Calculated properties

Task: estimate the rev-vdW-DF2 result for O in place of one Si atom 5.4 Å below the Si-terminated C49-TiSi2(021) surface (axes a < c < b) (remark: the real surface would probably be partly covered by its own adatoms).
Answer: height of O relative to the top atomic plane of the clean surface -4.72 angstrom, off-center displacement of O 0.77 angstrom, nearest-neighbor O–Si distance 1.79 angstrom, nearest-neighbor O–Ti distance 2.06 angstrom, Bader effective charge of O -1.41 e and maximal displacement magnitude among host atoms 0.17 angstrom

Q: What does r2SCAN+rVV10 give for one Ti atom on substrate-free graphene with a hexagonal six-atom vacancy whose 6 undercoordinated edge atoms are exchanged for O (remark: this method missed its lab check; a lower state that displaces an atom of the sheet isn't counted)?
A: The binding energy at the global-minimum site with respect to the free atom, positive if bound is 1.70 eV, the energy at the most stable site relative to bulk Ti is 3.17 eV and the energy relative to an adatom on the pristine sheet at its deepest site is -0.20 eV.

Task: estimate the PBE0-D3(BJ)//ωB97X-D3(BJ) result for gaseous ReOCl2 (name: dichlorooxorhenium) (remark: not checked against measurements; a ground state's spin is unsure).
Answer: adiabatic ionization energy (AIE) 8.95 eV

Q: What does optB88-vdW//rev-vdW-DF2 give for the reaction Ru(chd)(CO)* → Ru(CO)* + chd* on Ru(0001) (chd: 1,3-cyclohexadiene) (remark: this method puts whole depositions too far uphill)?
A: The ΔE of reaction with adsorbates at infinite separation is 0.07 eV.

Task: estimate the DFT-r2SCAN result for a Li-for-Zr substitution in monoclinic ZrO2 (q = -3) (remark: such values missed their lab check).
Answer: initial-state ΔBE(O 1s) vs. defect-free crystal (single atom at r = 3.6 Å from defect center) -0.49 eV and initial-state ΔBE(O 1s) vs. defect-free crystal (single atom at r = 3.7 Å from defect center) -0.43 eV

Task: estimate the rev-vdW-DF2 result for the reaction RhH(CO)2* + H* → Rh(CO)2* + H2* on Rh(111) (remark: this method puts whole depositions too far uphill).
Answer: ΔE of reaction with adsorbates at infinite separation 0.44 eV

Task: estimate the r2SCAN+rVV10 result for the etch step *OH + *OH → *O + H2O(g) (H2O forming from OH and a neighbouring OH; once the site has reacted with 2 HF) on (001)-oriented tetragonal SrTiO3 with a clean SrO-terminated surface (A = 1.21 nm² per surface cell) (remark: not checked against measurements; a better way to the gas may need less; the initial surface may have a lower form).
Answer: max_(i<j) (E_j − E_i) along the reaction path, including desorption 2.00 eV

Task: estimate the r2SCAN + T-matrix and Boltzmann transport result for a Si-for-N substitution in zinc-blende BN (charge state +2, 3 unpaired electrons, free-carrier scattering neglected, defect concentration 1 × 10²⁰ cm⁻³) (remark: this method missed its lab check on dopants that give free carriers; leaves out scattering by the defect's spin or reorientation).
Answer: avg. phonon-defect scattering rate (ΔM only, f = 3 THz) 0.029 ns⁻¹, avg. phonon-defect scattering rate (ΔM only, f = 4 THz) 0.098 ns⁻¹, avg. phonon-defect scattering rate (ΔM only, f = 6 THz) 0.59 ns⁻¹, avg. phonon-defect scattering rate (ΔM only, f = 8 THz) 2.4 ns⁻¹, avg. phonon-defect scattering rate (ΔM only, f = 12 THz) 28 ns⁻¹ and avg. phonon-defect scattering rate (ΔM only, f = 16 THz) 63 ns⁻¹

Task: estimate the DFT (LDA) result for a parallel bilayer of MoSe2 midway between AbA BcB and AbA CaC stacking (at +4% biaxial strain, sites lettered from the bottom, anions in capitals) (remark: not checked against measurements).
Answer: stacking energy relative to AbA BcB 24.92 meV per unit cell and d_int (distance between the layers' facing atomic planes) 3.091 angstrom

Task: estimate the ωB97M-V//ωB97X-D3(BJ) result for the exchange reaction TaBr5(g) + BH3(g) → TaHBr4(g) + BH2Br(g) (remark: not checked against measurements).
Answer: enthalpy change from reactants to products at 298 K 19.3 kJ mol⁻¹, reaction Gibbs energy Δ_rG at 100 °C and 1 bar 8.2 kJ mol⁻¹, reaction Gibbs energy Δ_rG at 200 °C and 1 bar 5.2 kJ mol⁻¹, reaction Gibbs energy Δ_rG at 300 °C and 1 bar 2.2 kJ mol⁻¹ and reaction Gibbs energy Δ_rG at 400 °C and 1 bar -0.8 kJ mol⁻¹

Task: estimate the transition-state theory on r2SCAN+rVV10 result for the reaction O-H* + MoO2Br2 → O-MoOBr2(OH)* on β-Si3N4(0001) with 6.0 OH and 6.0 NH per nm² (1.50 nm² cell, gas at 10 Pa) (remark: this method missed its lab check on sticking probabilities; a lower path may exist; the product can fall back, so it assumes a further step that takes 1 s; the slab has a lower form; with estimated vibrations).
Answer: log10 of the net rate per site in s⁻¹ at 150 °C, for this reaction in the absence of competing ones -6.7, log10 of the net rate per site in s⁻¹ at 250 °C, for this reaction in the absence of competing ones -7.8, log10 of the net rate per site in s⁻¹ at 350 °C, for this reaction in the absence of competing ones -8.7 and log10 of the net rate per site in s⁻¹ at 450 °C, for this reaction in the absence of competing ones -9.4

Q: What does RPBE//r2SCAN+rVV10 give for the reaction Sn* + pyridine(g) → Sn(py)* (py = pyridine) at a top Sn atom (originally bonded to 6 F) on SnF4(001) (1.65 nm² cell) (remark: not checked against measurements)?
A: The reaction energy ΔE for taking up the ligand is -1.28 eV.

Q: What does DFT-r2SCAN give for an In atom (with a share of the trapped electrons; neighbours O at 2.07, 2.17 and 2.18 Å; nearest metal In at 2.97 Å; 4.15 Å from the defect) at interstitial H (charge -1; as a hydroxyl; nearest metals Zn at 2.4 Å, Zn at 2.5 Å, In at 2.6 Å, In at 2.8 Å and In at 3.0 Å) in amorphous In-Ga-Zn-O (In:Ga:Zn = 2:1:1) (remark: a learned potential made the glass; metals trap two of the electrons, and in HSE06 such forms are almost never as stable as charge +1)?
A: The additional s electron count in the atom's sphere compared with its defect-free value is 0.16.

Task: estimate the DFT-r2SCAN result for an O–Al defect pair (O(C)–Al(Si)) in 4H-SiC (4H polytype, charge -1, C1 symmetry, local vibrational mode: the only one, mainly a stretch of Si-O, in a phonon gap) (remark: its lab check passed, but had no case like this; the structure may be metastable in r2SCAN).
Answer: harmonic vibrational wavenumber 718 cm⁻¹

Task: estimate the DFT-PBEsol result for anatase TiO2 with 1 Mg for Ti and 2 F for O in 16 formula units (lowest arrangement found, stress-free, space group C2, the ideal anatase cell's axes a ≤ b) (remark: the same calculation in PBEsol on the r2SCAN+rVV10 structure missed its lab check).
Answer: a-axis high-frequency permittivity ε_∞ 6.36, clamped-ion permittivity along the b axis 6.36 and ε_∞ (E ∥ c) 5.74

Q: What does optB86b-vdW on r2SCAN geometries give for an Al-for-Mo substitution in Mo2N (I4_1/amd) (Δμ_i ≤ 0 and vacancy E_f ≥ 0 as the only bounds on the rich limits, no limits from other compounds) (remark: not checked against measurements; the host's order may not be its lowest; the perfect host can distort, which makes this less sure; may not be converged with the cell's size)?
A: The solution energy of Al under Mo-rich conditions, relative to bulk Al is -0.84 eV and the solution energy of Al under N-rich conditions, relative to bulk Al is -1.09 eV.

Q: What does rev-vdW-DF2//r2SCAN+rVV10 give for thiophene adsorbed on Si(100)-(2×1), with one Cl on each dimer atom (coverage 0.85 per nm², intact) (remark: not checked against measurements)?
A: The ΔE_ads (negative means binding) is -0.25 eV.

Q: What does ωB97X-D3(BJ) give for gaseous [(LiH)2]⁻ (doublet, rearranged, anion of: lithium hydride dimer) (remark: the ion is at best metastable)?
A: The interatomic distance d(Li-Li) is 3.378 angstrom and the minimum interatomic separation between Li and H is 1.673 angstrom.

Q: What does RPBE give for diffusion of the Al vacancy along the coincidence interface of Al3Sc(111) with N-terminated WC-type TaN(0001) (coincidence-site match of 1:4 surface cells, θ = 0°, TaN strain -1.6%, -1.6%) (remark: the same calculation in r2SCAN missed its lab check; an idealized interface)?
A: The segregation energy of the defect from the Al3Sc lattice interior (negative = trapped at the boundary) is -0.81 eV.

Q: What does DFT-HSE06 give for a vacant Mg site in MgO (Fm-3m) (charge 0, spin 1, about D4h symmetry, nucleus: Mg with 6 O at 2.01 to 2.23 Å, 2.23 Å from the atom with the most spin, mean of 2 alike) (remark: HSE06, which gave the structure, may spread the hole too far; the isotropic part lacks core polarization)?
A: The ²⁵Mg isotropic hyperfine coupling constant is 2.80 MHz and the axial component b of the ²⁵Mg hyperfine tensor (A_∥ = A_iso + 2b) is -0.43 MHz.

Q: What does CCSD(T)//ωB97X-D3(BJ) give for the reaction SiOI2(g) + e⁻ → SiI2(g) + O⁻(g) (remark: not checked against measurements)?
A: The 0 K thermochemical limit for the reaction is 4.10 eV.

Q: What does DFT-r2SCAN give for a free-standing 0.78 nm thick (001) film of MoSi2 (I4/mmm) (6 atomic layers, both faces Si-terminated and cut 1.29 Å above the next Mo layer, with 9.7 O atoms/nm² adsorbed in an ordered layer on the top face, 300 K, current along [110]) (remark: not checked against measurements; partly reconstructed from the ideal cut; for the clean film: very sensitive to the Fermi level)?
A: The ballistic conductance relative to the clean film along the same crystal direction is 0.849.

Task: estimate the ωB97M-V/SMD//B3LYP-D4 with 12 explicit outer waters plus a DLPNO-CCSD(T) correction found without them result for the aqueous equilibrium [Al(H2O)6]³⁺ + C5H7O2⁻ ⇌ [Al(C5H7O2)(H2O)4]²⁺ + 2 H2O (ligand, in any protonation state: acetylacetonate) (remark: the same calculation in ωB97M-V/SMD missed its lab check; the method's mean absolute error on like measurements is 2.3 log units).
Answer: base-10 logarithm of the binding constant K at 25 °C 13.4

Task: estimate the PBEsol on r2SCAN geometries result for 1/2[1-10](111) slip in Ge (Fd-3m) (shuffle set, ε_xx = ε_yy = +2% with x and y in the slip plane) (remark: not checked against measurements).
Answer: unstable stacking fault energy γ_usf with relaxation only normal to the slip plane 1251 mJ/m²